Computed values

At the r2SCAN level, an O atom (bonded to 1 Ga and 2 Zn at 1.80 to 1.91 Å) in amorphous InGaZnO4 (cooled at 3 K/ps) (defect-free, quenched sample 2) (remark: such values missed their lab check; a learned potential made the glass) shows a C_Q(¹⁷O) of 5.69 MHz and a η (EFG) of 0.33.
According to r2SCAN, an O atom (bonded to 1 In and 3 Zn; 2.66 Å from the defect) at interstitial H (charge +1; as a hydroxyl; nearest metals Zn at 2.3 Å, Zn at 2.4 Å, Zn at 2.5 Å, Zn at 2.6 Å and Zn at 2.7 Å) in amorphous In-Zn oxide (In:Zn = 1:3) (remark: such values missed their lab check; a learned potential made the glass) has a C_Q(¹⁷O) of -1.38 MHz and a η (EFG) of 0.31.
At the r2SCAN level, an O atom (bonded to 1 In and 2 Ga; 3.71 Å from the defect) at an O vacancy holding two H (charge +2; as one H on metal and a hydroxyl; the missing O was bonded to 1 In and 2 Ga; nearest metals In at 2.0 Å, Ga at 2.2 Å, Ga at 2.2 Å, Ga at 3.2 Å and In at 3.3 Å) in amorphous In-Ga mixed oxide with a molar In-to-Ga ratio of 1:1 (remark: such values missed their lab check; a learned potential made the glass; the structure isn't a minimum in HSE06) shows a C_Q(¹⁷O) of 4.01 MHz and a η (EFG) of 0.47.
According to r2SCAN with semicore states, an O atom (bonded to 4 In at 2.10 to 2.18 Å) in amorphous In-Ga-Zn oxide (In:Ga:Zn = 2:2:1) (defect-free, quenched sample 5) (remark: such values missed their lab check; a learned potential made the glass) has a C_Q(¹⁷O) of 3.45 MHz.
At the HSE06 on r2SCAN geometries level, an O atom (bonded to 3 In and 1 Zn; 2.53 Å from the defect) at an O vacancy (charge 0; the missing O was bonded to 1 In, 1 Ga and 1 Zn; nearest metals Zn at 1.5 Å, Ga at 1.7 Å, In at 2.7 Å, Zn at 3.2 Å and Zn at 3.4 Å) in amorphous oxide with a metal composition of In:Ga:Zn = 5:1:6 (remark: such values missed their lab check; a learned potential made the glass; it may ionize in a larger cell) shows a C_Q(¹⁷O) of 1.70 MHz.
At the r2SCAN level, an O atom (neighbours Ga at 1.82 Å (which has 4 O), Ga at 1.86 Å (4 O), Ga at 2.26 Å (6 O); 3.68 Å from the defect) at an O vacancy holding one H (charge +1; as H on metal; the missing O was bonded to 1 In and 2 Zn; nearest metals Zn at 1.8 Å, In at 2.0 Å, Zn at 2.8 Å, Zn at 2.9 Å and Zn at 3.0 Å) in amorphous In-Ga-Zn oxide (In:Ga:Zn = 1:1:2) (remark: such values missed their lab check; a learned potential made the glass) shows a C_Q(¹⁷O) of 5.41 MHz and a η (EFG) of 0.55.
According to LAK on r2SCAN geometries, an O atom (bonded to 1 Ga and 3 Zn at 1.90 to 2.04 Å) in amorphous oxide with a metal composition of In:Ga:Zn = 1:3:6 (undefected host, quenched structure no. 3) (remark: such values missed their lab check; a learned potential made the glass) has a C_Q(¹⁷O) of -2.17 MHz.
According to r2SCAN, an O atom (bonded to 2 In and 2 Zn; 3.98 Å from the defect) at interstitial H (charge -1; as a hydroxyl; nearest metals In at 2.6 Å, Zn at 2.6 Å, In at 2.6 Å, Zn at 2.7 Å and In at 2.9 Å) in amorphous In-Zn oxide (In:Zn = 1:1) (remark: such values missed their lab check; a learned potential made the glass; it may ionize in a larger cell; metals trap two of the electrons, and in HSE06 such forms are almost never as stable as charge +1) has a C_Q(¹⁷O) of 2.68 MHz and a η (EFG) of 0.64.
According to r2SCAN, an O atom (bonded to 4 In at 2.14 to 2.33 Å) in amorphous oxide with a metal composition of In:Ga:Zn = 10:1:1 (undefected host, quenched structure no. 1) (remark: such values missed their lab check; a learned potential made the glass) has a C_Q(¹⁷O) of 1.24 MHz and a η (EFG) of 0.64.
At the r2SCAN level, an O atom (bonded to 1 In, 1 Ga and 2 Zn; 2.87 Å from the defect) at an O vacancy holding two H (charge +2; as one H on metal and a hydroxyl; the missing O was bonded to 1 In, 1 Ga and 1 Zn; nearest metals Ga at 1.8 Å, Zn at 2.1 Å, In at 2.1 Å, Ga at 3.0 Å and Zn at 3.6 Å) in amorphous oxide with a metal composition of In:Ga:Zn = 2:1:1 (remark: such values missed their lab check; a learned potential made the glass; includes a lasting rearrangement of the glass) shows a C_Q(¹⁷O) of 2.66 MHz and a η (EFG) of 0.86.
At the r2SCAN level, an O atom (bonded to 2 In and 1 Ga; 1.57 Å from the defect) at interstitial H (charge -1; as a hydroxyl; nearest metals Zn at 2.5 Å, Zn at 2.6 Å, Zn at 2.6 Å, In at 2.9 Å and In at 2.9 Å) in amorphous oxide with a metal composition of In:Ga:Zn = 5:1:3 (remark: such values missed their lab check; a learned potential made the glass; metals trap two of the electrons, and in HSE06 such forms are almost never as stable as charge +1; includes a lasting rearrangement of the glass; the sign means little, as η is near 1) shows a C_Q(¹⁷O) of 3.45 MHz and a η (EFG) of 0.96.
According to r2SCAN, an O atom (bonded to 4 In; 3.84 Å from the defect) at an O vacancy (charge 0; the missing O was bonded to 4 In; nearest metals In at 2.1 Å, In at 2.2 Å, In at 2.6 Å, In at 2.7 Å and Zn at 3.3 Å) in amorphous In-Zn mixed oxide with a molar In-to-Zn ratio of 5:1 (remark: such values missed their lab check; a learned potential made the glass; the structure isn't a minimum in HSE06) has a C_Q(¹⁷O) of -2.73 MHz and a η (EFG) of 0.27.
According to HSE06 on r2SCAN geometries, an O atom (bonded to 1 Ga and 2 Zn; 3.17 Å from the defect) at an O vacancy holding one H (charge -1; as H on metal; the missing O was bonded to 4 Zn; nearest metals Zn at 1.6 Å, Zn at 1.8 Å, Zn at 1.9 Å, Zn at 2.1 Å and Zn at 2.9 Å) in amorphous Ga-Zn mixed oxide with a molar Ga-to-Zn ratio of 1:2 (remark: such values missed their lab check; a learned potential made the glass; it may ionize in a larger cell; metals trap two of the electrons, and in HSE06 such forms are almost never as stable as charge +1) has a C_Q(¹⁷O) of 3.30 MHz.
According to HSE06 on r2SCAN geometries, an O atom (bonded to 1 In and 3 Zn; 3.00 Å from the defect) at an O vacancy holding one H (charge +1; as H on metal; the missing O was bonded to 4 Zn; nearest metals Zn at 1.9 Å, Zn at 2.1 Å, Zn at 2.4 Å, Zn at 2.8 Å and Zn at 2.9 Å) in amorphous oxide with a metal composition of In:Ga:Zn = 1:1:4 (remark: such values missed their lab check; a learned potential made the glass) has a C_Q(¹⁷O) of -3.29 MHz.
At the LAK on r2SCAN geometries level, an O atom (bonded to 2 In and 2 Zn; 3.90 Å from the defect) at an O vacancy (charge +2; the missing O was bonded to 1 In and 3 Zn; nearest metals Zn at 2.2 Å, In at 2.3 Å, Zn at 2.5 Å, Zn at 2.5 Å and Zn at 3.4 Å) in amorphous oxide with a metal composition of In:Ga:Zn = 3:1:2 (remark: such values missed their lab check; a learned potential made the glass) shows a C_Q(¹⁷O) of 2.76 MHz.
According to r2SCAN, an O atom (bonded to 2 In and 2 Zn; 3.41 Å from the defect) at an O vacancy holding two H (charge +2; as one H on metal and a hydroxyl; the missing O was bonded to 2 In and 2 Zn; nearest metals Zn at 1.9 Å, In at 2.0 Å, In at 2.3 Å, Zn at 3.0 Å and Zn at 3.5 Å) in amorphous In-Zn mixed oxide with a molar In-to-Zn ratio of 1:2 (remark: such values missed their lab check; a learned potential made the glass; the sign means little, as η is near 1) has a C_Q(¹⁷O) of -1.25 MHz and a η (EFG) of 0.90.
According to r2SCAN, an O atom (bonded to 3 In; 3.36 Å from the defect) at an O vacancy (charge 0; the missing O was bonded to 3 In; nearest metals In at 1.8 Å, In at 1.8 Å, In at 2.5 Å, In at 3.4 Å and In at 3.7 Å) in glassy In$_{2}$O$_{3}$ (remark: such values missed their lab check; a learned potential made the glass) has a C_Q(¹⁷O) of 4.59 MHz and a η (EFG) of 0.67.
At the HSE06 on r2SCAN geometries level, an O atom (bonded to 3 In and 1 Zn; to 2 In and 1 Zn without the defect; 3.71 Å from the defect) at an O vacancy holding one H (charge -1; as H on metal; the missing O was bonded to 2 In, 1 Ga and 1 Zn; nearest metals Zn at 1.8 Å, In at 1.8 Å, Zn at 2.5 Å, In at 2.7 Å and In at 3.5 Å) in amorphous oxide with a metal composition of In:Ga:Zn = 4:1:1 (remark: such values missed their lab check; a learned potential made the glass; it may ionize in a larger cell; metals trap two of the electrons, and in HSE06 such forms are almost never as stable as charge +1) shows a C_Q(¹⁷O) of -3.28 MHz.
At the r2SCAN level, an O atom (bonded to 3 Ga; 3.15 Å from the defect) at an O vacancy (charge 0; the missing O was bonded to 3 Ga; nearest metals Ga at 1.6 Å, Ga at 1.6 Å, Ga at 3.0 Å, Ga at 3.1 Å and Ga at 3.8 Å) in glassy Ga$_{2}$O$_{3}$ (remark: such values missed their lab check; a learned potential made the glass) shows a C_Q(¹⁷O) of 5.92 MHz and a η (EFG) of 0.31.